DFT results

Formula	Symmetry	Theory	Lowest optical phonon frequency at Γ (imaginary shown as negative) [1/cm]
trigonal Cd3 S4 Se2 Zn3	P3m1, trigonal	MACE-MPA-0 (machine-learned potential)	26.62